When Br₂ adsorbed on the clean Si-Co-Si-terminated CoSi₂(111) surface (coverage 0.91 per nm², reacted: split into 2 × Br (on Co and Si), 1 Br-Br bond opened) is calculated with r2SCAN+rVV10, the closest bonding distance of adsorbate Br to surface Co is 2.52 Å and the closest bonding distance of adsorbate Br to surface Si is 2.35 Å.
When TiBr₄ adsorbate on the clean (0001) surface of cobalt (undissociated, 1.19 molecules/nm²) is calculated with r2SCAN+rVV10, the closest bonding distance of adsorbate Br to surface Co is 2.55 Å, the closest bonding distance of adsorbate Ti to surface Co is 2.12 Å and the largest Br-Ti bond length change upon adsorption is 0.394 Å.